Calculated properties

LAK predicts that SnPb3Ge4Si4 in P1 (remark: doubtful: it includes the strain energy of another functional's geometry) has an alloy formation enthalpy from the C2/m parent compounds SnGeSi and PbGeSi of 6.229 meV/atom.